Calculated properties

Task: estimate the DLPNO-CCSD(T)/CBS//B3LYP-D4 plus ωB97M-V/SMD solvation result for the aqueous cleavage of the Zr-N bond of ZrF3-NH2 (a cluster model of the oxidised surface of a nitride of Zr) by water (3 further explicit waters, in pure water, hydrolysis) (remark: this method missed its lab check; the metal has fewer neighbors than in many solids, so may react far more easily than its film; the metal may hold too few waters; ωB97M-V's barriers on metals are below measured ones).
Answer: Gibbs energy barrier at 25 °C (largest rise from the reactants or any minimum reached first) 47.5 kJ/mol and log10 of the Eyring rate per bond in s⁻¹ (25 °C, in pure water) 4.5

Task: estimate the PBE0-D3(BJ)/SMD//B3LYP-D4 result for the combined attack of HF and H3O⁺ on a Si(OH)3-NHSi(CH3)3 cluster representing SiCN with Si–N bond rupture in aqueous medium (3 further explicit waters, etchant at 1 mol/L, its parts already together, associative path) (remark: this method missed its lab check; ωB97M-V's Si-N barriers are far below those from measured etch rates).
Answer: Gibbs energy barrier at 25 °C (largest rise from the reactants or any minimum reached first) 33.7 kJ/mol and log10 of the Eyring rate per bond in s⁻¹ (25 °C, 1 mol/L of preassociated etchant) 6.9

Task: estimate the ωB97M-V/C-PCM//B3LYP-D4 result for the aqueous cleavage of the Si-Si bond of Si(NH2)3-SiH3 (a cluster model of silicon-rich nitride) by HF2⁻ (3 further explicit waters, etchant at 1 mol/L, associative path) (remark: this method missed its lab check; probably overstates the barrier, as another protonated group would leave first; a lower path may exist).
Answer: Gibbs energy barrier at 25 °C (largest rise from the reactants or any minimum reached first) 64.0 kJ/mol and log10 of the Eyring rate per bond in s⁻¹ (25 °C, 1 mol/L of etchant) 1.6

Q: What does ωB97M-V/SMD//B3LYP-D4 give for the aqueous cleavage of the Ge-H bond of Ge(GeH3)3-H (a cluster model of germanium) by HF with H3O⁺ (3 further explicit waters, etchant at 1 mol/L, its parts already together, direct path with no adduct) (remark: this method missed its lab check; ωB97M-V's barriers for Ge and SiGe are far above those from measured etch rates)?
A: The Gibbs energy barrier at 25 °C (largest rise from the reactants or any minimum reached first) is 130.0 kJ/mol and the log10 of the Eyring rate per bond in s⁻¹ (25 °C, 1 mol/L of preassociated etchant) is -10.0.

Task: estimate the LC-ωPBE-D3(BJ)/SMD//B3LYP-D4 result for aqueous scission of the Si-Si bond in SiHF-Si by F⁻ together with NH4⁺ on the edge of a 10-atom silicon cage terminated with H, a cluster model of Si (100) (3 further explicit waters, etchant at 1 mol/L, its parts already together, associative path) (remark: this method missed its lab check; B3LYP-D4 and ωB97M-V disagree, so the saddle may be misplaced).
Answer: Gibbs energy barrier at 25 °C (largest rise from the reactants or any minimum reached first) 79.5 kJ/mol and log10 of the Eyring rate per bond in s⁻¹ (25 °C, 1 mol/L of preassociated etchant) -1.1

Task: estimate the LC-ωPBE-D3(BJ)/SMD//B3LYP-D4 result for the breaking of the Si-O bond in Si(OH)3-OH with HF2⁻ as the aqueous etching species (2 further explicit waters, etchant at 1 mol/L, associative path) (remark: this method missed its lab check).
Answer: Gibbs energy barrier at 25 °C (largest rise from the reactants or any minimum reached first) 48.4 kJ/mol and log10 of the Eyring rate per bond in s⁻¹ (25 °C, 1 mol/L of etchant) 4.3

Q: What does ωB97M-V/SMD//B3LYP-D4 give for the Si–O scission in SiF3–OAl(OH)3⁻ by OH⁻ in aqueous solution (cluster model for Al-bearing silicate) (3 further explicit waters, etchant at 1 mol/L, an alternative to the lowest path found, associative path) (remark: this method missed its lab check; continuum solvation is poor at so high a charge; the metal has fewer neighbors than in many solids, so may react far more easily than its film; the metal may hold too few waters; forms with a further bridge, which can be much lower, were left out)?
A: The Gibbs energy barrier at 25 °C (largest rise from the reactants or any minimum reached first) is 66.5 kJ/mol.

Task: estimate the ωB97M-V/C-PCM//B3LYP-D4 result for the aqueous cleavage of the Si-O bond of Si(OH)3-OB(OH)3⁻ (a cluster model of borosilicate glass) by HF with H3PO4 (3 further explicit waters, etchant at 1 mol/L, its parts already together, an alternative to the lowest path found, associative path) (remark: this method missed its lab check).
Answer: Gibbs energy barrier at 25 °C (largest rise from the reactants or any minimum reached first) 60.8 kJ/mol

Q: What does LC-ωPBE-D3(BJ)/SMD//B3LYP-D4 give for the aqueous cleavage of the Zn-O bond of Zn(OH)(H2O)2-OIn(OH)2(H2O) (a cluster model of an oxide of In, Ga, Zn or Sn, such as IGZO or ITO) by acid hydrolysis with H3O⁺ (3 further explicit waters, etchant at 1 mol/L, hydrolysis) (remark: this method missed its lab check; the metal has fewer neighbors than in many solids, so may react far more easily than its film; the metal may hold too few waters; ωB97M-V's barriers on metals are below measured ones; forms with a further bridge, which can be much lower, were left out)?
A: The Gibbs energy barrier at 25 °C (largest rise from the reactants or any minimum reached first) is 26.9 kJ/mol and the log10 of the Eyring rate per bond in s⁻¹ (25 °C, 1 mol/L of etchant) is 8.1.

Task: estimate the LC-ωPBE-D3(BJ)/SMD//B3LYP-D4 result for aqueous-phase scission of the aluminum–oxygen bond in Al(OH)2(H2O)-OAl(OH)2(H2O) (a molecular model for Al2O3) by HBr (3 further explicit waters, etchant at 1 mol/L, its parts already together, direct path with no adduct) (remark: this method missed its lab check; the metal has fewer neighbors than in many solids, so may react far more easily than its film; the metal may hold too few waters; ωB97M-V's barriers on metals are below measured ones; forms with a further bridge, which can be much lower, were left out).
Answer: Gibbs energy barrier at 25 °C (largest rise from the reactants or any minimum reached first) 60.9 kJ/mol and log10 of the Eyring rate per bond in s⁻¹ (25 °C, 1 mol/L of preassociated etchant) 2.1

Q: What does ωB97M-V/C-PCM//B3LYP-D4 give for HF-assisted hydrolysis of the Si–N bond in the silicon nitride cluster model Si(NHSiH3)2F-NHSiH3 in aqueous solution (3 further explicit waters, etchant at 1 mol/L, associative path) (remark: this method missed its lab check; another of the molecules may react from a side branch more easily; ωB97M-V's Si-N barriers are far below those from measured etch rates)?
A: The Gibbs energy barrier at 25 °C (largest rise from the reactants or any minimum reached first) is 68.9 kJ/mol.

Q: What does ωB97M-V/C-PCM//B3LYP-D4 give for the combined attack of H3PO4 and H3O⁺ on a Si(OSiH3)F2-OSiH3 cluster representing SiO2 with Si–O bond rupture in aqueous medium (3 further explicit waters, etchant at 1 mol/L, its parts already together, associative path) (remark: this method missed its lab check)?
A: The Gibbs energy barrier at 25 °C (largest rise from the reactants or any minimum reached first) is 93.0 kJ/mol and the log10 of the Eyring rate per bond in s⁻¹ (25 °C, 1 mol/L of preassociated etchant) is -3.5.

Q: What does PBE0-D3(BJ)/SMD//B3LYP-D4 give for Si–O scission in SiO2 by F⁻(aq) with NH4⁺(aq) (cluster model: Si(OSiH3)(OH)F-OSiH3) (3 further explicit waters, etchant at 1 mol/L, its parts already together, associative path) (remark: this method missed its lab check)?
A: The Gibbs energy barrier at 25 °C (largest rise from the reactants or any minimum reached first) is 68.9 kJ/mol and the log10 of the Eyring rate per bond in s⁻¹ (25 °C, 1 mol/L of preassociated etchant) is 0.7.

Q: What does r2SCAN-D4/SMD//B3LYP-D4 give for acid attack by aqueous H3O⁺ on the silicon nitride model cluster Si(NH2)2(OH)-NHSiH3 with hydrolysis of its Si–N bond (2 further explicit waters, etchant at 1 mol/L, associative path) (remark: this method missed its lab check; probably overstates the barrier, as another protonated group would leave first; ωB97M-V's Si-N barriers are far below those from measured etch rates)?
A: The Gibbs energy barrier at 25 °C (largest rise from the reactants or any minimum reached first) is 46.9 kJ/mol and the log10 of the Eyring rate per bond in s⁻¹ (25 °C, 1 mol/L of etchant) is 4.6.

Task: estimate the PBE0-D3(BJ)/SMD//B3LYP-D4 result for breaking of the Si-O bond of Si(OH)F2-OH by HF and HCl together in aqueous medium (3 further explicit waters, etchant at 1 mol/L, its parts already together, associative path) (remark: this method missed its lab check).
Answer: Gibbs energy barrier at 25 °C (largest rise from the reactants or any minimum reached first) 42.8 kJ/mol and log10 of the Eyring rate per bond in s⁻¹ (25 °C, 1 mol/L of preassociated etchant) 5.3

Q: What does PBE0-D3(BJ)/SMD//B3LYP-D4 give for aqueous-phase scission of the titanium–oxygen bond in Ti(OH)2F-OTi(OH)3 (a molecular model for TiO2) by HF (3 further explicit waters, etchant at 1 mol/L, an alternative to the lowest path found, a path on which the metal first binds the new group) (remark: this method missed its lab check; the metal has fewer neighbors than in many solids, so may react far more easily than its film; the metal may hold too few waters; ωB97M-V's barriers on metals are below measured ones; forms with a further bridge, which can be much lower, were left out)?
A: The Gibbs energy barrier at 25 °C (largest rise from the reactants or any minimum reached first) is 39.2 kJ/mol.

Q: What does LC-ωPBE-D3(BJ)/SMD//B3LYP-D4 give for the aqueous cleavage of the Nb-O bond of NbO(OH)2-ONbO(OH)2 (a cluster model of Nb2O5) by HF with H3O⁺ (3 further explicit waters, etchant at 1 mol/L, its parts already together, an alternative to the lowest path found, a path on which the metal first binds the new group) (remark: this method missed its lab check; rough, as a constrained structure stands in for a saddle; a structure keeps a stray imaginary mode; the metal has fewer neighbors than in many solids, so may react far more easily than its film; the metal may hold too few waters; ωB97M-V's barriers on metals are below measured ones; forms with a further bridge, which can be much lower, were left out)?
A: The Gibbs energy barrier at 25 °C (largest rise from the reactants or any minimum reached first) is 37.4 kJ/mol.

Task: estimate the r2SCAN-D4/SMD//B3LYP-D4 result for aqueous-phase scission of the indium–arsenic bond in In(OH)2(H2O)-AsH2 (a molecular model for InAs) by HF (no further explicit waters, etchant at 1 mol/L, an alternative to the lowest path found, a path on which the metal first binds the new group) (remark: this method missed its lab check; the metal has fewer neighbors than in many solids, so may react far more easily than its film; the metal may hold too few waters; ωB97M-V's barriers on metals are below measured ones).
Answer: Gibbs energy barrier at 25 °C (largest rise from the reactants or any minimum reached first) 102.9 kJ/mol

Task: estimate the ωB97M-V/SMD//B3LYP-D4 result for the aqueous cleavage of the Si-O bond of Si(OH)2-O in the ring Si(OH)2O(SiH2O)4 (a cluster model of SiO2) by HF with HCl (3 further explicit waters, etchant at 1 mol/L, its parts already together, an alternative to the lowest path found, associative path) (remark: this method missed its lab check).
Answer: Gibbs energy barrier at 25 °C (largest rise from the reactants or any minimum reached first) 58.3 kJ/mol

Q: What does PBE0-D3(BJ)/SMD//B3LYP-D4 give for the aqueous oxidation of the Si-H bond of SiH(SiH3)(OH)-H (a cluster model of silicon) by H2O2 (3 further explicit waters, etchant at 1 mol/L, multistep oxidation) (remark: this method missed its lab check)?
A: The Gibbs energy barrier at 25 °C (largest rise from the reactants or any minimum reached first) is 102.1 kJ/mol and the log10 of the Eyring rate per bond in s⁻¹ (25 °C, 1 mol/L of etchant) is -5.1.

Q: What does r2SCAN-D4/SMD//B3LYP-D4 give for the aqueous cleavage of the Si-O bond of Si(OSiH3)2(O⁻)-OSiH3 (a cluster model of SiO2 in an alkali) by water (3 further explicit waters, in pure water, associative path) (remark: this method missed its lab check)?
A: The Gibbs energy barrier at 25 °C (largest rise from the reactants or any minimum reached first) is 69.1 kJ/mol and the log10 of the Eyring rate per bond in s⁻¹ (25 °C, in pure water) is 0.7.

Task: estimate the ωB97M-V/C-PCM//B3LYP-D4 result for the combined attack of HF and H3O⁺ on a Si(GeH3)2(OH)-GeH3 cluster representing SiGe with Si–Ge bond rupture in aqueous medium (3 further explicit waters, etchant at 1 mol/L, its parts already together, an alternative to the lowest path found, associative path) (remark: this method missed its lab check; ωB97M-V's barriers for Ge and SiGe are far above those from measured etch rates).
Answer: Gibbs energy barrier at 25 °C (largest rise from the reactants or any minimum reached first) 124.8 kJ/mol

Task: estimate the ωB97M-V/SMD//B3LYP-D4 result for the aqueous oxidation of the Ge-Si bond of GeH(GeH3)(SiH3)-SiH3 (a cluster model of SiGe) by H2O2 (3 further explicit waters, etchant at 1 mol/L, a second alternative to the lowest path found, one-step oxidation) (remark: this method missed its lab check; ωB97M-V's barriers for Ge and SiGe are far above those from measured etch rates).
Answer: Gibbs energy barrier at 25 °C (largest rise from the reactants or any minimum reached first) 138.7 kJ/mol

Q: What does PBE0-D3(BJ)/SMD//B3LYP-D4 give for the aqueous cleavage of the Hf-O bond of Hf(OH)3-OHf(OH)3 (a cluster model of HfO2) by oxalic acid (3 further explicit waters, etchant at 1 mol/L, a path on which the metal first binds the new group) (remark: this method missed its lab check; the metal has fewer neighbors than in many solids, so may react far more easily than its film; the metal may hold too few waters; ωB97M-V's barriers on metals are below measured ones; forms with a further bridge, which can be much lower, were left out)?
A: The Gibbs energy barrier at 25 °C (largest rise from the reactants or any minimum reached first, even off the path) is 57.9 kJ/mol and the log10 of the Eyring rate per bond in s⁻¹ (25 °C, 1 mol/L of etchant) is 2.6.